MoPAs [Cmc2_1], ε_biax = -1.5% in the (001) plane | HSE06 hybrid DFT | density of electronic states g(E) within roughly 0.2 eV on either side of the Fermi level: 0.101 states/eV per atom | energy relative to the unstrained structure: 8.268 meV/atom | average in-plane stress (σ_xx + σ_yy)/2 (tensile > 0): -5.845 GPa